r2SCAN run on Li2MnGeSe4 [I-42m, no. 121], spins up-up-down finished: magnetic moment per atom = 0.21 μB/atom
LDA run on VMnCoNi [Pmmm, no. 47] finished: incompressibility = 267 GPa
MACE-MPA-0 (machine-learned potential) run on La2Sc4P2S [Cm] finished: cell volume per atom = 23.1 Å³/atom
r2SCAN run on AlYAg2 [Fm-3m] finished: elastic constant C44 = 27.20 GPa, ν_VRH = 0.391, vL (polycrystal) = 4.152 km/s, isotropic aggregate VS = 1.754 km/s, θD from the mean sound velocity = 218.9 K
r2SCAN run on TiNb5NiPt [Pmm2, no. 25] finished: D(E) averaged from about 0.2 eV below to about 0.2 eV above EF = 0.764 states/eV per atom
SevenNet-0+D3(BJ) (machine-learned potential) run on CuGaCl4 [P-1, no. 2] finished: G_Hill = 8.27 GPa, Young's modulus E in the Hill approximation = 21.10 GPa, ν_VRH = 0.276
r2SCAN+rVV10 run on V4TiSSe9 [P3m1] (remark: doubtful) finished: lowest optical phonon frequency at Γ (imaginary shown as negative) = 12.18 1/cm
MACE-MPA-0 (machine-learned potential) run on Ti4RhCo3 [P4/mmm, no. 123] finished: cell volume per atom = 13.7 Å³/atom